NbWSe3Te (P3m1), Bi substituting for Nb, 1 in 4
functional: vdW-DF-cx
remark: doubtful: it includes the strain energy of another functional's geometry
ΔE_sub: 3.39 eV

Al2Ga3As4Sb (#8), C_As defect (site 2 of 4), 1 in 12
functional: GGA-PBEsol
ΔE_sub: 2.28 eV

VMoS3Se (#156), Sb_Se defect, 1 in 4
functional: PBE+D3(BJ)
ΔE_sub: 1.76 eV

Al10CoMo (#148), Ga_Co defect, 1 in 4
functional: MACE-MPA-0 (machine-learned potential)
ΔE_sub: 1.41 eV

V2Hf2GeSi (#99), Mo_V defect, 1 in 8
functional: GGA-PBE
remark: doubtful: it includes the strain energy of another functional's geometry
ΔE_sub: 0.22 eV

Bi3SbSe3Te3, Sn_Bi defect (site 1 of 3) in a sheet, 1 in 6
functional: PBE+D3
remark: doubtful: it includes the strain energy of another functional's geometry
ΔE_sub: 0.19 eV

Zr3HfCN3 (#160), S_N defect (site 2 of 3), 1 in 12
functional: r²SCAN
ΔE_sub: 1.93 eV

tetragonal KAu₄Sn₂ (I4/mcm), rubidium-for-potassium substitution, 1 out of 4
functional: r²SCAN
remark: doubtful
ΔE_sub: 0.08 eV

Cd5S3SeTe (#160), I_Te defect, 1 in 4
functional: PW91
remark: doubtful: it includes the strain energy of another functional's geometry
ΔE_sub: -0.05 eV

TiHfCN (R3m), P substituting for C, 1 in 7
functional: GGA-PBEsol
ΔE_sub: 1.24 eV

LiNaC2 (#44), Be_Li defect, 1 in 8
functional: GGA-PBE
ΔE_sub: 2.20 eV

InGaSb2 (P1), Hg substituting for In (site 1 of 3), 1 in 6
functional: r²SCAN
ΔE_sub: 0.92 eV

Ti3HfSi8 (#21), Ga_Si defect (site 1 of 3), 1 in 16
functional: PET-OMat-S (machine-learned potential)
ΔE_sub: 0.48 eV

NbZr2CN2 (#44), Cl_N defect (site 2 of 2), 1 in 10
functional: r²SCAN
ΔE_sub: 3.82 eV

Ti2ZrHfO8 (#35), Bi_Hf defect, 1 in 4
functional: MACE-MPA-0 (machine-learned potential)
ΔE_sub: 7.72 eV

SnTi3S8, Sc_Ti defect in a sheet, 1 in 9
functional: GGA-PBE
remark: doubtful
ΔE_sub: -0.30 eV